First-principles data

optB86b-vdW gives Co4N in Pm-3m a magnetic moment of 1.24 μB per atom.

HSE06 predicts that ordered In0.25Ga0.75Sb in Pm has an electron effective mass of 0.03 electron masses.